{"compound": "C4Th", "space_group": "P-3m1", "method": "DFT-r2SCAN", "formation enthalpy [eV per atom]": -0.08}
{"compound": "Cs2RbKI4", "space_group": "R-3m", "method": "r2SCAN+rVV10", "formation enthalpy [eV per atom]": -1.73}
{"compound": "B2Mg2Rh5Zn", "space_group": "P4/mbm", "method": "DFT-r2SCAN", "formation enthalpy [eV per atom]": -0.63}
{"compound": "Sr3InGeN2", "space_group": "P21/m", "method": "r2SCAN+rVV10", "formation enthalpy [eV per atom]": -0.77}
{"compound": "Ir2LiSb", "space_group": "Fm-3m", "method": "DFT-r2SCAN", "formation enthalpy [eV per atom]": -0.26}
{"compound": "HgNa2O2", "space_group": "I4/mmm", "method": "DFT-r2SCAN", "formation enthalpy [eV per atom]": -1.18}
{"compound": "KLaS4Si", "space_group": "P21", "method": "r2SCAN+rVV10", "formation enthalpy [eV per atom]": -1.71}
{"compound": "InPd2Y", "space_group": "P63/mmc", "method": "DFT-r2SCAN", "formation enthalpy [eV per atom]": -0.86}
{"compound": "BBr4Li", "space_group": "Cmcm", "method": "rev-vdW-DF2", "formation enthalpy [eV per atom]": -0.78}
{"compound": "Na2NbO6Ta", "space_group": "P21/c", "method": "DFT-r2SCAN", "formation enthalpy [eV per atom]": -2.82}
{"compound": "Bi8I2Ni8S", "space_group": "Pmmn", "method": "r2SCAN+rVV10", "formation enthalpy [eV per atom]": -0.16}
{"compound": "barium metatitanate (BaTiO3)", "space_group": "P4/mbm", "measured": "BaTiO3 (P4mm): formation enthalpy -1659.8 kJ/mol (298 K)", "method": "DFT-r2SCAN", "formation enthalpy [eV per atom]": -3.41}
{"compound": "N2SrZn2", "space_group": "P-3m1", "method": "DFT-HSE06", "formation enthalpy [eV per atom]": -0.29}
{"compound": "S3SrTe", "space_group": "P212121", "method": "DFT-r2SCAN", "formation enthalpy [eV per atom]": -0.98}
{"compound": "SiSn3", "space_group": "F-43m", "method": "DFT-r2SCAN", "formation enthalpy [eV per atom]": 0.12}
{"compound": "CaNaP", "space_group": "Amm2", "method": "DFT-r2SCAN", "formation enthalpy [eV per atom]": -0.96}
{"compound": "CaLiP", "space_group": "P63/mmc", "method": "r2SCAN+rVV10", "formation enthalpy [eV per atom]": -1.18}
{"compound": "ScRhAl5", "space_group": "P4/mmm", "method": "DFT-r2SCAN", "formation enthalpy [eV per atom]": -0.67}
{"compound": "zinc selenate (ZnSeO4)", "space_group": "I-4", "measured": "ZnSeO4 (phase not stated): formation enthalpy -674 kJ/mol, or -1.16 eV/atom", "method": "DFT-r2SCAN", "formation enthalpy [eV per atom]": -1.01}
{"compound": "InTeI", "space_group": "P21/c", "method": "optB86b-vdW", "formation enthalpy [eV per atom]": -0.38}
{"compound": "CaRhSi2", "space_group": "P21/m", "method": "DFT-PBEsol", "formation enthalpy [eV per atom]": -0.81}
{"compound": "molybdenum sulfoselenide (MoSeS)", "space_group": "P63mc", "method": "HSE06+D3", "formation enthalpy [eV per atom]": -0.85}
{"compound": "orthorhombic indium(II) sulfide", "space_group": "Pnnm", "measured": "formation enthalpy -33.6 kcal/mol (298 K, combustion calorimetry)", "method": "rev-vdW-DF2", "formation enthalpy [eV per atom]": -0.56}
{"compound": "CuS2Ti", "space_group": "P63mc", "method": "r2SCAN+rVV10", "formation enthalpy [eV per atom]": -1.13}
{"compound": "Cu2SiSr", "space_group": "P63/mmc", "method": "DFT-r2SCAN", "formation enthalpy [eV per atom]": -0.32}
{"compound": "O8SiZr3", "space_group": "I-42m", "method": "DFT-r2SCAN", "formation enthalpy [eV per atom]": -3.54}
{"compound": "HHf2NbS6", "space_group": "Cm", "method": "r2SCAN+D4", "formation enthalpy [eV per atom]": -1.36}
{"compound": "InSnSr", "space_group": "P63mc", "method": "DFT-HSE06", "formation enthalpy [eV per atom]": -0.52}
{"compound": "PtSiY", "space_group": "Pnma", "method": "DFT-r2SCAN", "formation enthalpy [eV per atom]": -1.28}
{"compound": "BeCl4I2", "space_group": "P-4", "method": "rev-vdW-DF2", "formation enthalpy [eV per atom]": -0.73}
{"compound": "CaCuSb", "space_group": "P-62m", "method": "DFT-r2SCAN", "formation enthalpy [eV per atom]": -0.69}
{"compound": "Li2NiCrO4", "space_group": "P2/m", "method": "r2SCAN+U", "formation enthalpy [eV per atom]": -1.97}